monoclinic (P21/c) HfO2 with Ti on 6.25% of the cation sites, clamped to the polar phase's (001) plane at -1% biaxial strain, in its own lowest orientation, one quasi-random Hf30Ti2O64 cell
functional: r²SCAN+rVV10
remark: not checked against measurements
average low-frequency dielectric constant at constant strain: 18.0
static relative permittivity perpendicular to the film plane, strain held fixed, long axis along the normal and twofold axis lying in the plane: 15.1
orientationally averaged ε_∞: 4.74
smallest principal component of the clamped static dielectric tensor: 14.6
intermediate principal clamped static permittivity ε^S: 19.3
largest principal static dielectric constant at fixed strain: 20.2

monoclinic (P21/c) HfO2, clamped to the polar phase's (011) plane at +3% biaxial strain, in its own lowest orientation
functional: LDA
remark: not checked against measurements
average low-frequency dielectric constant at constant strain: 19.1
static permittivity normal to the film (at fixed strain, with its long axis at about 45° to the film's normal, its twofold axis in the film's plane and the normal within its obtuse angle): 19.7
orientationally averaged ε_∞: 5.19
smallest principal component of the clamped static dielectric tensor: 16.0
intermediate principal clamped static permittivity ε^S: 20.5
largest principal static dielectric constant at fixed strain: 20.6

polar Pca2₁ phase of Hf0.5Zr0.5O2 with 3.12 cat.% Sr and compensating vacancies on 1.56% of O sites, (001) film at -2% biaxial strain, one quasi-random Zr16Hf15SrO63 cell
functional: LDA
remark: not checked against measurements
average low-frequency dielectric constant at constant strain: 21.9
film k value (static, out-of-plane, fixed strain): 24.0
orientationally averaged ε_∞: 5.29
static relative permittivity ε_r along the long axis a at constant strain: 19.0
constant-strain static dielectric constant, b-axis component: 22.6
clamped static relative permittivity along the polar axis c: 24.0

Sr3Ti2O7 in the Ruddlesden-Popper structure with 4 substitutional Ba on the Sr sublattice per 2-formula-unit cell, lowest arrangement found, stress-free, space group Fmm2, the ideal Ruddlesden-Popper cell's axes a ≤ b, single domain at 0 K and fixed strain
functional: PBEsol
remark: the same calculation in r2SCAN+rVV10 missed its lab check; functionals disagree over twofold along one direction; functionals disagree on whether it's polar; the cell is polar, so this may be a frozen ferroelectric's response
Tr(ε_static)/3: 123
zero-frequency relative permittivity along a: 170
total (electronic + ionic) dielectric constant along b: 170
static permittivity ε_c: 28.5

tetragonal (P42/nmc) ZrO2 with Al on 6.25% of the cation sites, Sc on 6.25% of the cation sites and compensating vacancies on 3.12% of the O sites, stress-free, one quasi-random Zr28Al2Sc2O62 cell
functional: r2SCAN
remark: the same calculation in r2SCAN+rVV10 missed its lab check; the tetragonal cell is distorted, and is tetragonal only on average
average low-frequency dielectric constant at constant strain: 36.1
smallest principal component of the clamped static dielectric tensor: 24.4
intermediate principal clamped static permittivity ε^S: 34.6
largest principal static dielectric constant at fixed strain: 49.2

Ba-substituted m-phase HfO2 (P21/c) with a Ba cation fraction of 6.25% and a compensating O-vacancy fraction of 3.12%, clamped to the polar phase's (001) plane at 0% biaxial strain, in its own lowest orientation, one quasi-random Hf30Ba2O62 cell
functional: r²SCAN+rVV10
remark: not checked against measurements
average low-frequency dielectric constant at constant strain: 18.5
static relative permittivity perpendicular to the film plane, strain held fixed, long axis along the normal and twofold axis lying in the plane: 15.7
orientationally averaged ε_∞: 4.54
smallest principal component of the clamped static dielectric tensor: 15.3
intermediate principal clamped static permittivity ε^S: 19.9
largest principal static dielectric constant at fixed strain: 20.3

anatase-phase TiO2 in which 4 In and 4 Sb replace Ti atoms in a cell of 8 formula units, lowest arrangement found, stress-free, space group I-4m2, the ideal anatase cell's axes a ≤ b, single domain at 0 K and fixed strain
functional: PBEsol
remark: the same calculation in r2SCAN+rVV10 missed its lab check
Tr(ε_static)/3: 10.7
zero-frequency relative permittivity along a: 11.3
total (electronic + ionic) dielectric constant along b: 11.3
static permittivity ε_c: 9.54

monoclinic (P21/c) ZrO2 with Sc on 3.12% of cation sites and F on 1.56% of anion sites, stress-free, one quasi-random Zr31ScO63F cell
functional: HSE06
average low-frequency dielectric constant at constant strain: 19.0
smallest principal component of the clamped static dielectric tensor: 16.1
intermediate principal clamped static permittivity ε^S: 19.7
largest principal static dielectric constant at fixed strain: 21.2